DFT results

cubic perovskite VRbF₃
functional: HSE06 hybrid DFT
calculated E_gap: 4.14 eV